{"formula": "bare (111) face of copper", "case": "reaction AlH3(NMe3) → AlH3* + NMe3* (AlH3(NMe3) = trihydrido(trimethylamine)aluminium), in-plane cell area 0.88 nm²", "xc": "rev-vdW-DF2//r2SCAN+rVV10", "remark": "r2SCAN+rVV10 missed its lab check on barriers; the saddle may be that of another motion", "Ea from the adsorbed state [eV]": 0.71, "TS energy relative to separated reactants [eV]": -0.77}
{"formula": "molybdenum (110) surface with an ordered (2×1) oxygen adlayer in three-fold hollows at half-monolayer coverage", "case": "reaction aniline → C6H6N* + H* (by C-H scission, with the H going to the surface's O), in-plane cell area 1.12 nm²", "xc": "r2SCAN+rVV10", "remark": "this method missed its lab check on barriers", "Ea from the adsorbed state [eV]": 1.15, "TS energy relative to separated reactants [eV]": -0.23}
{"formula": "hydrogen-passivated silicon (110) surface outside the reaction site", "case": "reaction GeCl4(g) → GeCl3* + Cl* (dissociative adsorption) at two top atoms that surface each other across a trough (bare Si and bare Si), in-plane supercell area 1.25 nm²", "xc": "RPBE//r2SCAN+rVV10", "remark": "r2SCAN+rVV10 missed its lab check on barriers", "activation barrier from the adsorbed state [eV]": 0.04, "transition state energy with respect to the isolated reactants [eV]": 0.25, "reverse reaction barrier [eV]": 2.17, "energetic span of the reaction path (largest rise from any state to a later one) [eV]": 0.25}
{"formula": "methylated amorphous SiO2 (a model of SiOCH), with 2.8 Si-CH3 and 1.4 OH per nm², carrying the product of O-H* + Ru(tmm)(CO)3 → O-Ru(CO)3(tmm·H)*", "case": "reaction Ru(CO)3(tmm·H)* + H2 → Ru(CO)2(tmm·H)(H2)* + CO, in-plane cell area 1.45 nm²", "xc": "rev-vdW-DF2//r2SCAN+rVV10", "remark": "not checked against measurements; a lower path may exist; one patch of a glass that a learned potential made; the precursor's own reaction is doubtful; the slab may have a lower form", "Ea from the adsorbed state [eV]": 1.62, "TS energy relative to separated reactants [eV]": 1.56}
{"formula": "amorphous-phase Al2O3, θ(F) = 7.2 nm⁻²", "case": "ligand transfer F* + BCl3 → Cl* + BFCl2, which hands Cl to a top Al atom (originally bonded to 2 O and 2 F), 1.11 nm² slab cell", "xc": "r2SCAN+rVV10", "remark": "this method missed its lab check on barriers; a barrierless path may exist; a lower path may exist; one patch of a glass that a learned potential made; the surface is metastable, as it has a lower form", "intrinsic activation energy (relative to the adsorbed reactant) [eV]": 0.22, "TS energy relative to separated reactants [eV]": -0.30, "ETS − E_products(ads) [eV]": 0.56, "effective barrier including desorption, defined as the largest rise from any state to a later state [eV]": 0.49}
{"formula": "bare (0001) face of ruthenium", "case": "reaction CCTBA → C12H9Co2O6* + H* (by C-H scission; CCTBA = dicobalt hexacarbonyl tert-butylacetylene), in-plane cell area 1.01 nm²", "xc": "r2SCAN+rVV10", "remark": "this method missed its lab check on barriers; the adsorbed molecule has a nearly broken bond", "Ea from the adsorbed state [eV]": 0.23}
{"formula": "otherwise H-covered Si(110)", "case": "reaction I* + H* → HI(g) (recombinative desorption) at two bonded surface atoms (Ge-I and Ge-H), 1.25 nm² cell", "xc": "HSE06-D3(BJ)//r2SCAN+rVV10 with a ωB97M-V cluster correction", "remark": "r2SCAN+rVV10 missed its lab check on barriers", "forward activation energy [eV]": 2.15, "barrier for the back reaction of the adsorbed products [eV]": 0.09, "energetic span of the reaction path, desorption included (largest rise from any state to a later one) [eV]": 2.57}
{"formula": "hydroxylated m-ZrO2(-111) slab carrying 4.5 bridging OH per nm²", "case": "reaction O-H* + Ru(EtCp)(NC4H4) → O-Ru(EtCp)* + pyrrole (Ru(EtCp)(NC4H4) = (ethylcyclopentadienyl)(pyrrolyl)ruthenium), in-plane cell area 1.33 nm²", "xc": "r2SCAN+rVV10", "remark": "this method missed its lab check on barriers; a higher saddle may lie on the way; a lower path may exist", "Ea from the adsorbed state [eV]": 1.62, "TS energy relative to separated reactants [eV]": -0.05}
{"formula": "Nb(110) with its terrace covered by 0.8 Cl per nm²", "case": "etch step *NbOCl + *Cl → NbOCl2(g) (the Nb is an adatom, and takes Cl from the terrace), 1.23 nm² slab cell", "xc": "RPBE//r2SCAN+rVV10", "remark": "not checked against measurements; the saddle may be that of another motion", "barrier height [eV]": 0.42, "reverse activation energy from an intermediate [eV]": 0.27}
{"formula": "a-HfO2 with an OH site density of 6.7 sites/nm²", "case": "reaction O-H* + Hf(MeCp)2Me2 → O-Hf(MeCp)Me2* + MeCpH (Hf(MeCp)2Me2 = dimethylbis(methylcyclopentadienyl)hafnium) at a full inhibitor layer of bis(dimethylamino)dimethylsilane (bound by SiMe2(NMe2)2 + H* → SiC4H12N* + C2H7N; 1.7 per nm²), in-plane cell area 1.19 nm²", "xc": "r2SCAN+rVV10", "remark": "not checked against measurements; a higher saddle may lie on the way; a surface atom is drawn up, over an unknown barrier; an unconfirmed saddle; crowded by its periodic images; one patch of a glass that a learned potential made", "Ea from the adsorbed state [eV]": 3.31}
{"formula": "a-Si3N4 slab terminated by NH2 (4.3 nm⁻²) and NH (4.3 nm⁻²)", "case": "reaction Mo(cht)(CO)3 → Mo(cht)(CO)2* + CO (Mo(cht)(CO)3 = tricarbonyl(cycloheptatriene)molybdenum), in-plane cell area 1.16 nm²", "xc": "optB88-vdW//r2SCAN+rVV10", "remark": "r2SCAN+rVV10 missed its lab check on barriers; its edge-sharing tetrahedra may be unusually reactive; one patch of a glass that a learned potential made; the slab has a lower form", "Ea from the adsorbed state [eV]": 1.47, "TS energy relative to separated reactants [eV]": 0.47}
{"formula": "amorphous Ta2O5 with 4.7 OH per nm²", "case": "reaction O-H* + Ru(tmm)(CO)3 → O-Ru(CO)3(tmm·H)* (Ru(tmm)(CO)3 = tricarbonyl(trimethylenemethane)ruthenium), 1.27 nm² cell", "xc": "HSE06-D3(BJ)//r2SCAN+rVV10", "remark": "r2SCAN+rVV10 missed its lab check on barriers; a lower path may exist; one patch of a glass that a learned potential made; the slab has a lower form", "Ea from the adsorbed state [eV]": 1.25, "TS energy relative to separated reactants [eV]": 0.14}